Calculated properties

formula  symmetry  case  method  remark  result
Y<sub>2</sub>Li<sub>2</sub>In intermetallic  P4/mbm  -  DFT-PBEsol  -  mean atomic volume 22.9 Å^3/atom
Fe<sub>3</sub>SiO  Cmcm  -  HISS  -  calculated band gap 0.00 eV
magnesium molybdenum fluoride MgMoF<sub>6</sub>  P-31c  -0.8% biaxial strain in the (0001) plane  DFT-HSE06  -  calculated band gap 2.22 eV
Mg<sub>3</sub>Y<sub>3</sub>Hg<sub>3</sub>TlIn<sub>2</sub>  Imm2  +0.75% shear strain between [010] and [001]  N12  -  calculated band gap 0.00 eV
Ca<sub>2</sub>MgAu<sub>2</sub> intermetallic  Immm  -  DFT-HSE06  -  electronic density of states near the Fermi level (within about 0.2 eV) 0.413 states/eV per atom; Voigt–Reuss–Hill shear modulus 15.47 GPa; Hill-averaged Young's modulus 41.99 GPa; Poisson's ratio (Voigt–Reuss–Hill average) 0.357; polycrystalline P-wave velocity 3.239 km s⁻¹; v<sub>t</sub> (polycrystal) 1.528 km s⁻¹
MgTlO6I  P312  -  DFT-r2SCAN  doubtful  reciprocal of the direction-averaged inverse hole effective mass 3.647 m_0
HfMnRhFe intermetallic  F-43m  -  DFT-PBEsol  doubtful: the cell is unstable against strain in DFT  Voigt–Reuss–Hill shear modulus 73.63 GPa; Hill-averaged Young's modulus 196.0 GPa; single-crystal elastic constant C11 273.4 GPa; single-crystal elastic constant C12 153.4 GPa; single-crystal elastic constant C44 84.45 GPa; Poisson's ratio (Voigt–Reuss–Hill average) 0.331
Pd<sub>4</sub>CuIn<sub>5</sub> intermetallic  P3m1  +2% biaxial strain in the (0001) plane, other dimensions held  DFT (LDA)  -  electronic density of states near the Fermi level (within about 0.2 eV) 0.450 states/eV per atom
MnGa<sub>2</sub>Al<sub>6</sub> intermetallic  P-62m  +2% uniaxial strain along [0001]  MACE-MPA-0 (machine-learned potential)  -  elastic strain energy 0.838 meV atom⁻¹; uniaxial stress σ (positive in tension) 0.854 GPa
C<sub>15</sub>H<sub>7</sub>Cl<sub>2</sub>N<sub>4</sub>O<sub>2</sub>  P2<sub>1</sub>/c  at 1 GPa  DFT (LDA)  -  calculated band gap 0.32 eV
scandium silver sulfide Sc<sub>5</sub>AgS<sub>8</sub>  F-43m  -1% biaxial strain in the (111) plane  DFT-HSE06  -  mean atomic volume 21.9 Å^3/atom
strontium calcium oxide SrCa<sub>3</sub>O<sub>4</sub>  Pm-3m  -  DFT-HSE06  -  calculated direct gap E<sub>g</sub>,dir 5.026 eV; Voigt–Reuss–Hill shear modulus 73.47 GPa; Hill-averaged Young's modulus 181.6 GPa; single-crystal elastic constant C11 215.1 GPa; single-crystal elastic constant C12 64.21 GPa; single-crystal elastic constant C44 72.19 GPa
LiNbO3-type zinc metatitanate  R3c  +1.2% uniaxial strain along [0001]  DFT-r2SCAN  -  elastic strain energy 0.743 meV atom⁻¹; uniaxial stress σ (positive in tension) 2.448 GPa
calcium zirconium bismuth oxide Ca<sub>2</sub>ZrBiO<sub>6</sub>  P2<sub>1</sub>/c  -  DFT-r2SCAN  -  mean atomic volume 13.7 Å^3/atom
Hg<sub>5</sub>Se<sub>4</sub>Te  R3m  -  SevenNet-0 (machine-learned potential)  -  single-crystal elastic constant C44 7.60 GPa; Poisson's ratio (Voigt–Reuss–Hill average) 0.401; polycrystalline P-wave velocity 2.607 km s⁻¹; v<sub>t</sub> (polycrystal) 1.059 km s⁻¹; Debye temperature derived from elastic moduli 112.4 K
C6H14N2  P21/c  -  DD-PBE0  -  calculated direct gap E<sub>g</sub>,dir 7.895 eV
potassium tantalum bromide K<sub>2</sub>TaBr<sub>6</sub>  Fm-3m  +2.4% uniaxial strain along [110], other dimensions held  DFT-PBEsol  -  electronic density of states near the Fermi level (within about 0.2 eV) 0.889 states/eV per atom; elastic strain energy 1.251 meV atom⁻¹; uniaxial stress σ (positive in tension) 0.527 GPa
Ag2IrCl6  R-3, no. 148  -  HISS  -  calculated band gap 0.00 eV
W<sub>2</sub>MoSe<sub>4</sub>Te<sub>2</sub>  P3m1  -  HSE06+D3  -  calculated band gap 1.15 eV
SnPt2SeS2  C2/m  -  DFT-PBEsol  without LO-TO splitting  highest Γ-point phonon frequency 347 cm⁻¹
Fe<sub>5</sub>Co<sub>6</sub>Pb intermetallic  Immm  -  MACE-MPA-0 (machine-learned potential)  without LO-TO splitting  highest Γ-point phonon frequency 252 cm⁻¹
MnFeCo<sub>4</sub>Ga<sub>2</sub> intermetallic  R-3m  R-3m order with 100% unlike pairs  DFT-r2SCAN  -  electronic density of states near the Fermi level (within about 0.4 eV) 0.640 states/eV per atom; DOS spin polarization near E<sub>F</sub> -20.84 %; largest local spin magnetic moment μ<sub>spin</sub> 3.133 Bohr magnetons
Y6Ru4ZnCd  P4/mmm  -2.25% uniaxial strain along [001], other dimensions held  DFT-PBEsol  doubtful  elastic strain energy 3.667 meV atom⁻¹
lithium hexafluoroantimonate(V)  Fm-3m  -  DFT-HSE06  -  calculated band gap 6.90 eV